Calculated properties

Formula; Case; Method; Remark; Result
amorphous In-Ga oxide (In:Ga = 3:1); "O atom (bonded to 4 In; 1.87 Å from the defect) at interstitial H (charge +1; as a hydroxyl; nearest metals In at 2.6 Å, Ga at 2.6 Å, Ga at 2.7 Å, In at 2.9 Å and In at 2.9 Å)"; LAK on r²SCAN geometries; "such values missed their lab check; a learned potential made the glass; the sign means little, as η is near 1"; quadrupole coupling C_Q of ¹⁷O -4.40 MHz
amorphous phase of In-Ga-Zn-O with 1:4:1 cation stoichiometry; "O atom (bonded to 1 Ga and 2 Zn; 3.91 Å from the defect) at an O vacancy (charge 0; the missing O was bonded to 2 Ga and 1 Zn; nearest metals Ga at 1.5 Å, Ga at 1.6 Å, Zn at 2.2 Å, Zn at 3.6 Å and Zn at 3.6 Å)"; LAK on r²SCAN geometries; "such values missed their lab check; a learned potential made the glass"; quadrupole coupling C_Q of ¹⁷O 2.95 MHz
amorphous phase of In-Ga-Zn-O with 2:3:1 cation stoichiometry; "O atom (bonded to 1 In, 2 Ga and 1 Zn; 2.77 Å from the defect) at an O vacancy holding one H (charge +1; as H on metal; the missing O was bonded to 1 In and 2 Ga; nearest metals Ga at 1.8 Å, In at 1.9 Å, Ga at 2.8 Å, Ga at 3.3 Å and Ga at 3.4 Å)"; LAK on r²SCAN geometries; "such values missed their lab check; a learned potential made the glass; the sign means little, as η is near 1"; quadrupole coupling C_Q of ¹⁷O -2.38 MHz
amorphous phase of In-Ga-Zn-O with 2:1:3 cation stoichiometry; "O atom (bonded to 1 In and 3 Zn; 3.89 Å from the defect) at interstitial H (charge +1; as a hydroxyl; nearest metals Ga at 2.2 Å, Zn at 2.4 Å, Zn at 2.6 Å, Ga at 2.9 Å and In at 2.9 Å)"; HSE06 on r²SCAN geometries; "such values missed their lab check; a learned potential made the glass"; quadrupole coupling C_Q of ¹⁷O -2.00 MHz
amorphous gallium zinc oxide with an atomic Ga:Zn ratio of 1:2; "O atom (bonded to 3 Ga; 2.93 Å from the defect) at an O vacancy holding one H (charge -1; as H on metal; the missing O was bonded to 1 Ga and 3 Zn; nearest metals Ga at 1.7 Å, Zn at 1.9 Å, Zn at 2.1 Å, Zn at 2.3 Å and Ga at 3.5 Å)"; HSE06 on r²SCAN geometries; "such values missed their lab check; a learned potential made the glass; metals trap two of the electrons, and in HSE06 such forms are almost never as stable as charge +1"; quadrupole coupling C_Q of ¹⁷O 5.95 MHz
amorphous In-Ga oxide (In:Ga = 1:1); "O atom (bonded to 3 Ga; 3.40 Å from the defect) at an O vacancy holding two H (charge +2; as one H on metal and a hydroxyl; the missing O was bonded to 3 Ga; nearest metals Ga at 1.9 Å, Ga at 2.0 Å, Ga at 2.4 Å, In at 3.3 Å and Ga at 3.3 Å)"; r²SCAN; "such values missed their lab check; a learned potential made the glass"; "quadrupole coupling C_Q of ¹⁷O 5.97 MHz; field-gradient asymmetry η 0.21"
amorphous Ga2O3; "O atom (bonded to 3 Ga; 3.70 Å from the defect) at an O vacancy (charge 0; the missing O was bonded to 3 Ga; nearest metals Ga at 1.4 Å, Ga at 1.8 Å, Ga at 2.2 Å, Ga at 2.8 Å and Ga at 3.0 Å)"; HSE06 on r²SCAN geometries; "such values missed their lab check; a learned potential made the glass; the sign means little, as η is near 1"; quadrupole coupling C_Q of ¹⁷O -4.67 MHz
amorphous Ga-Zn oxide (Ga:Zn = 2:1); "O atom (bonded to 3 Ga and 1 Zn; 3.46 Å from the defect) at an O vacancy (charge 0; the missing O was bonded to 2 Ga and 2 Zn; nearest metals Ga at 1.6 Å, Ga at 1.8 Å, Zn at 2.5 Å, Zn at 2.6 Å and Zn at 2.8 Å)"; LAK on r²SCAN geometries; "such values missed their lab check; a learned potential made the glass"; quadrupole coupling C_Q of ¹⁷O -0.93 MHz
amorphous In-Zn oxide (In:Zn = 2:1); "O atom (bonded to 1 In and 2 Zn; to 2 In and 2 Zn without the defect; 2.96 Å from the defect) at an O vacancy holding two H (charge 0; as two H on metals; the missing O was bonded to 4 In; nearest metals In at 2.1 Å, In at 2.3 Å, In at 2.4 Å, In at 2.8 Å and Zn at 3.7 Å)"; r²SCAN; "such values missed their lab check; a learned potential made the glass; the sign means little, as η is near 1"; "quadrupole coupling C_Q of ¹⁷O 2.70 MHz; field-gradient asymmetry η 0.96"
amorphous phase of In-Ga-Zn-O with 3:1:2 cation stoichiometry; "O atom (bonded to 1 Ga and 3 Zn; to 1 Ga and 2 Zn without the defect; 2.88 Å from the defect) at an O vacancy with one H 2.8 Å away (charge -1; as H on metal; the missing O was bonded to 2 In, 1 Ga and 1 Zn; the metals nearest to the vacant site are In at 1.5 Å, In at 2.1 Å, Zn at 2.2 Å, Ga at 2.2 Å and Ga at 3.4 Å)"; HSE06 on r²SCAN geometries; "such values missed their lab check; a learned potential made the glass; metals trap two of the electrons, and in HSE06 such forms are almost never as stable as charge +1"; quadrupole coupling C_Q of ¹⁷O -3.76 MHz
amorphous phase of In-Ga-Zn-O with 1:1:2 cation stoichiometry; "O atom (bonded to 1 Ga and 3 Zn; 3.59 Å from the defect) at interstitial H (charge -1; as a hydroxyl; nearest metals Ga at 2.3 Å, Ga at 2.4 Å, In at 2.8 Å, In at 2.8 Å and Zn at 2.9 Å)"; HSE06 on r²SCAN geometries; "such values missed their lab check; a learned potential made the glass; it may ionize in a larger cell; metals trap two of the electrons, and in HSE06 such forms are almost never as stable as charge +1; includes a lasting rearrangement of the glass"; quadrupole coupling C_Q of ¹⁷O 2.21 MHz
amorphous indium gallium oxide with an atomic In:Ga ratio of 1:5; O atom (bonded to 1 In and 2 Ga at 1.88 to 2.13 Å), defect-free, quenched sample 4; LAK on r²SCAN geometries; "such values missed their lab check; a learned potential made the glass"; quadrupole coupling C_Q of ¹⁷O -4.01 MHz
amorphous indium gallium oxide with an atomic In:Ga ratio of 2:1; "O atom (bonded to 2 In and 1 Ga; 3.18 Å from the defect) at interstitial H (charge -1; as H on metal; nearest metals In at 1.8 Å, In at 2.3 Å, Ga at 2.5 Å, In at 3.2 Å and Ga at 3.5 Å)"; r²SCAN; "such values missed their lab check; a learned potential made the glass; usually not the lowest form at this charge"; "quadrupole coupling C_Q of ¹⁷O 4.50 MHz; field-gradient asymmetry η 0.44"
amorphous In-Ga-Zn oxide (In:Ga:Zn = 1:3:6); "O atom (neighbours Zn at 1.92 Å (which has 3 O), Zn at 1.96 Å (4 O), Zn at 2.03 Å (3 O), In at 2.35 Å (5 O); 2.66 Å from the defect) at an O vacancy (charge 0; the missing O was bonded to 1 Ga and 3 Zn; nearest metals Zn at 1.4 Å, Ga at 1.6 Å, Zn at 2.4 Å, Zn at 2.6 Å and Zn at 3.3 Å)"; LAK on r²SCAN geometries; "such values missed their lab check; a learned potential made the glass; includes a lasting rearrangement of the glass"; "quadrupole coupling C_Q of ¹⁷O -3.83 MHz; field-gradient asymmetry η 0.17"
amorphous gallium zinc oxide with an atomic Ga:Zn ratio of 1:5; O atom (bonded to 4 Zn at 1.92 to 2.01 Å), defect-free, quenched sample 3; LAK on r²SCAN geometries; "such values missed their lab check; a learned potential made the glass"; quadrupole coupling C_Q of ¹⁷O 2.26 MHz
amorphous phase of In-Ga-Zn-O with 2:1:1 cation stoichiometry; O atom (bonded to 2 In, 1 Ga and 1 Zn at 1.89 to 2.43 Å), defect-free, quenched sample 8; LAK on r²SCAN geometries; "such values missed their lab check; a learned potential made the glass"; quadrupole coupling C_Q of ¹⁷O -2.78 MHz
amorphous indium zinc oxide with an atomic In:Zn ratio of 5:1; O atom (bonded to 1 In and 3 Zn at 1.91 to 2.26 Å), defect-free, quenched sample 3; r²SCAN with semicore states; "such values missed their lab check; a learned potential made the glass"; quadrupole coupling C_Q of ¹⁷O -2.78 MHz
amorphous phase of In-Ga-Zn-O with 3:2:1 cation stoichiometry; "O atom (bonded to 1 In, 1 Ga and 1 Zn; to 2 In and 1 Ga without the defect; 3.66 Å from the defect) at interstitial H (charge -1; as a hydroxyl; nearest metals Ga at 2.3 Å, Ga at 2.6 Å, Zn at 2.6 Å, Ga at 2.7 Å and In at 2.9 Å)"; r²SCAN; "such values missed their lab check; a learned potential made the glass; it may ionize in a larger cell; metals trap two of the electrons, and in HSE06 such forms are almost never as stable as charge +1"; "quadrupole coupling C_Q of ¹⁷O 4.00 MHz; field-gradient asymmetry η 0.70"
amorphous phase of In-Ga-Zn-O with 5:1:6 cation stoichiometry; "O atom (bonded to 2 In and 2 Zn; 3.45 Å from the defect) at an O vacancy with one H 2.0 Å away (charge -1; as H on metal; the missing O was bonded to 1 In, 1 Ga and 1 Zn; the metals nearest to the vacant site are Zn at 1.6 Å, Ga at 1.7 Å, In at 2.3 Å, Zn at 3.4 Å and In at 3.4 Å)"; LAK on r²SCAN geometries; "such values missed their lab check; a learned potential made the glass; it may ionize in a larger cell; metals trap two of the electrons, and in HSE06 such forms are almost never as stable as charge +1"; quadrupole coupling C_Q of ¹⁷O 2.32 MHz
amorphous In2O3; "O atom (bonded to 4 In; 3.54 Å from the defect) at an O vacancy (charge +2; the missing O was bonded to 3 In; nearest metals In at 2.3 Å, In at 2.4 Å, In at 3.3 Å, In at 3.4 Å and In at 4.0 Å)"; LAK on r²SCAN geometries; "such values missed their lab check; a learned potential made the glass; includes a lasting rearrangement of the glass"; quadrupole coupling C_Q of ¹⁷O 2.51 MHz
amorphous phase of In-Ga-Zn-O with 1:2:1 cation stoichiometry; "O atom (bonded to 2 Ga and 2 Zn; 3.81 Å from the defect) at interstitial H (charge -1; as a hydroxyl; nearest metals Zn at 2.3 Å, Zn at 2.4 Å, Ga at 2.6 Å, Zn at 2.8 Å and Ga at 3.1 Å)"; r²SCAN; "such values missed their lab check; a learned potential made the glass; metals trap two of the electrons, and in HSE06 such forms are almost never as stable as charge +1; the sign means little, as η is near 1"; "quadrupole coupling C_Q of ¹⁷O 2.16 MHz; field-gradient asymmetry η 0.96"
amorphous indium zinc oxide with an atomic In:Zn ratio of 1:5; "O atom (bonded to 4 Zn; 2.67 Å from the defect) at interstitial H (charge -1; as H on metal; nearest metals Zn at 1.7 Å, Zn at 1.7 Å, Zn at 1.7 Å, Zn at 3.3 Å and Zn at 3.4 Å)"; LAK on r²SCAN geometries; "such values missed their lab check; a learned potential made the glass; usually not the lowest form at this charge; the sign means little, as η is near 1"; quadrupole coupling C_Q of ¹⁷O -2.84 MHz
amorphous phase of In-Ga-Zn-O with 1:1:4 cation stoichiometry; "O atom (bonded to 2 In and 2 Zn; 2.93 Å from the defect) at interstitial H (charge +1; as a hydroxyl; nearest metals Zn at 2.4 Å, In at 2.5 Å, Zn at 2.5 Å, In at 2.6 Å and Zn at 2.7 Å)"; HSE06 on r²SCAN geometries; "such values missed their lab check; a learned potential made the glass; includes a lasting rearrangement of the glass"; quadrupole coupling C_Q of ¹⁷O -2.93 MHz
amorphous gallium zinc oxide with an atomic Ga:Zn ratio of 5:1; "O atom (bonded to 2 Ga and 1 Zn; 2.60 Å from the defect) at interstitial H (charge +1; as a hydroxyl; nearest metals Ga at 2.4 Å, Zn at 2.6 Å, Ga at 2.6 Å, Zn at 3.1 Å and Ga at 3.1 Å)"; r²SCAN; "such values missed their lab check; a learned potential made the glass; includes a lasting rearrangement of the glass"; "quadrupole coupling C_Q of ¹⁷O 4.71 MHz; field-gradient asymmetry η 0.36"